DFT results

When the gas-phase protolysis BCl3 + (CH3)3CNH2 → BCl2NHC(CH3)3 + HCl is calculated with r²SCAN-D4//ωB97X-D3(BJ) (remark: the same calculation in ωB97M-V missed its lab check on activation energies), the enthalpy of activation at 298 K (singlet pathway, from separated reactants) is -7.2 kJ mol⁻¹. When the gas-phase protolysis Sc(Me-amd)3 + H2O2 → Sc(Me-amd)2(OOH) + HMe-amd (HMe-amd: N,N'-dimethylacetamidine, Me-amd: N,N'-dimethylacetamidinate) is calculated with ωB97M-V//ωB97X-D3(BJ) (remark: this method missed its lab check on activation energies; the saddle lies below the separated products), the enthalpy of activation at 298 K (singlet pathway, from separated reactants) is -58.2 kJ mol⁻¹. When the gas-phase oxidative addition of HBr to Rh(Me-amd)(CO)2 to give RhH(Me-amd)Br(CO)2 (Me-amd: N,N'-dimethylacetamidinate) is calculated with PW6B95-D3(BJ)//ωB97X-D3(BJ) (remark: the same calculation in ωB97M-V missed its lab check on activation energies), the enthalpy of activation at 298 K (singlet pathway, from separated reactants) is 37.5 kJ mol⁻¹. We ran ωB97M-V//ωB97X-D3(BJ) on the protonolysis reaction Al(CH3)2Cl(g) + PH3(g) → Al(CH3)2(PH2)(g) + HCl(g) (remark: this method missed its lab check on activation energies; the saddle lies below the separated products) and found that its enthalpy of activation at 298 K (singlet pathway, from separated reactants) is 110.4 kJ mol⁻¹. We ran r²SCAN-D4//ωB97X-D3(BJ) on the gas-phase abstraction Mo((CH3)3CN)2Cl2 + SiCl3 → Mo((CH3)3CN)2Cl + SiCl4 (remark: the same calculation in ωB97M-V missed its lab check on activation energies) and found that its activation enthalpy ΔH‡ at 298 K for the doublet pathway from isolated reactants is 1.8 kJ mol⁻¹. When NbH2F3 + SiH4 → NbH3F2 + SiH3F (gas-phase ligand exchange) is calculated with PBE0-D3(BJ)//ωB97X-D3(BJ) (remark: not checked against measurements), the enthalpy of activation at 298 K (singlet pathway, from separated reactants) is 33.3 kJ mol⁻¹. We ran ωB97M-V//ωB97X-D3(BJ) on the protonolysis reaction MoO2F2(g) + H2O2(g) → MoO2(OOH)F(g) + HF(g) (remark: this method missed its lab check on activation energies) and found that its enthalpy of activation at 298 K (singlet pathway, from separated reactants) is 24.5 kJ mol⁻¹. We ran PW6B95-D3(BJ)//ωB97X-D3(BJ) on the gas-phase protolysis InCp + CH3C(O)OH → In(CH3C(O)O) + CpH (remark: the same calculation in ωB97M-V missed its lab check on activation energies) and found that its enthalpy of activation at 298 K (singlet pathway, from separated reactants) is 52.0 kJ mol⁻¹. When the protonolysis reaction RuOClF3(g) + HCl(g) → RuOCl2F2(g) + HF(g) is calculated with ωB97M-V//ωB97X-D3(BJ) (remark: this method missed its lab check on activation energies), the enthalpy of activation at 298 K (singlet pathway, from separated reactants) is 35.3 kJ mol⁻¹. When the gas-phase insertion NbH3Cp2 + SiCl2 → NbH2(SiHCl2)Cp2 is calculated with ωB97M-V//ωB97X-D3(BJ) (remark: this method missed its lab check on activation energies), the enthalpy of activation at 298 K (singlet pathway, from separated reactants) is -31.2 kJ mol⁻¹. When the protonolysis reaction SiH2I2(g) + CH3CH(CH3)OH(g) → SiHI2OCH(CH3)2(g) + H2(g) is calculated with r²SCAN-D4//ωB97X-D3(BJ) (remark: the same calculation in ωB97M-V missed its lab check on activation energies), the enthalpy of activation at 298 K (singlet pathway, from separated reactants) is 93.0 kJ mol⁻¹. We ran PW6B95-D3(BJ)//ωB97X-D3(BJ) on the protonolysis reaction Ga(C2H5)(CH3O)2(g) + CH3OH(g) → Ga(CH3O)3(g) + C2H6(g) (remark: the same calculation in ωB97M-V missed its lab check on activation energies) and found that its enthalpy of activation at 298 K (singlet pathway, from separated reactants) is 67.0 kJ mol⁻¹.